1. WCrB (Pmma): r2SCAN total DOS at the Fermi energy calculated with SOC 0.40 per eV per atom, cohesive energy with SOC 6.03 eV per atom
2. Hf2MnSi2 (C2/m): r2SCAN total DOS at the Fermi energy calculated with SOC 0.53 per eV per atom, cohesive energy with SOC 5.65 eV per atom
3. Fe2TaB (Cmcm, no. 63): r2SCAN total DOS at the Fermi energy calculated with SOC 0.55 per eV per atom, cohesive energy with SOC 6.09 eV per atom
4. RuNb2Ta (P4/mmm, no. 123): r2SCAN total DOS at the Fermi energy calculated with SOC 0.44 per eV per atom, cohesive energy with SOC 6.82 eV per atom
5. SnV3Ta2 (P63/mmc, no. 194): r2SCAN total DOS at the Fermi energy calculated with SOC 1.23 per eV per atom
6. Fe2HfB2 (I4/mmm, no. 139): r2SCAN total DOS at the Fermi energy calculated with SOC 0.29 per eV per atom, cohesive energy with SOC 6.09 eV per atom
7. Au2Pd2Ba3Ge4 (Immm, no. 71): r2SCAN total DOS at the Fermi energy calculated with SOC 0.68 per eV per atom
8. Tl3Eu (P63/mmc, no. 194): r2SCAN total DOS at the Fermi energy calculated with SOC 0.72 per eV per atom
9. Hf4PtN2 (Cmcm): r2SCAN total DOS at the Fermi energy calculated with SOC 0.43 per eV per atom, cohesive energy with SOC 7.03 eV per atom
10. ZrPt9Sn2 (P4/mmm): r2SCAN total DOS at the Fermi energy calculated with SOC 0.28 per eV per atom
11. RhUGe (Pnma, no. 62): r2SCAN total DOS at the Fermi energy calculated with SOC 0.81 per eV per atom
12. NpPdCsTe3 (P21/m, no. 11): r2SCAN+rVV10 total DOS at the Fermi energy calculated with SOC 0.29 per eV per atom
13. Al2Au3Cu4 (P-1, no. 2): r2SCAN total DOS at the Fermi energy calculated with SOC 0.29 per eV per atom
14. Sn2GaV2 (Cmce, no. 64): r2SCAN total DOS at the Fermi energy calculated with SOC 0.30 per eV per atom
15. Ga4PtRhY2 (Amm2, no. 38): r2SCAN total DOS at the Fermi energy calculated with SOC 0.50 per eV per atom
16. BiSnCoLa4 (Cmcm, no. 63): r2SCAN total DOS at the Fermi energy calculated with SOC 0.49 per eV per atom